| formula | space group | system | functional | remark | result |
|---|---|---|---|---|---|
| YNi2B2C | I4/mmm, no. 139 | - | GGA-PBEsol | - | cell volume per atom 10.6 A^3/atom |
| WSTe | R3m, no. 160 | two-dimensional crystal, thickness of 2 layers | HSE06+D3 | - | calculated min. direct gap 2.094 eV |
| (001)-oriented SrCuS2 surface | Cmcm, no. 63 | 9.0 Å thick film | r²SCAN | - | mean nearest-neighbour distance 2.392 Å; geometric slab thickness excluding atomic radii 7.037 Å; min. internuclear distance 2.183 Å |
| Y2NiGe6 | Amm2 | - | HSE | - | calculated band gap 0.00 eV |
| (010)-oriented CuBSSe surface | Cc, no. 9 | 10.8 Å thick film | r2SCAN+SOC | - | calculated band gap 1.46 eV |
| Zr4GaSi | - | (101) film, about 8 Å thick (on the ordered crystal's own axes) | HSE | - | electron work function 3.45 eV |
| CsTlIn2I4 | P2/m, no. 10 | rubidium-for-cesium substitution (Rb_Cs), 1 out of 4 | HSE | - | calculated largest Eg near the Fermi energy 2.770 eV; calculated energy gap between occupied and unoccupied states 2.770 eV |
| RhNiSi2 | P4mm, no. 99 | - | HSE | - | DOS near EF (about ±0.4 eV) 0.254 states/eV per atom |
| Zr2Pt2Ga | C2/c | (010) surface, 11.2 Å film | HSE12 | - | electron work function 3.72 eV |
| Al2SnTe | I-42d, no. 122 | neutral vacancy on the tin sublattice (V_Sn), 32-atom supercell, elemental reference states | PBEsol+D3(BJ) | doubtful: it includes the strain energy of another functional's geometry | energy of formation 2.66 eV |
| (110)-oriented SrHfPd2 surface | P4/mmm, no. 123 | 7.2 Å thick film | BLYP | - | DOS near EF (about ±0.2 eV) 0.592 states/eV per atom |
| (110)-oriented TiTa2Ru4Al surface | P4/mmm, no. 123 | 10.9 Å thick film | r²SCAN | - | DOS near EF (about ±0.2 eV) 0.446 states/eV per atom |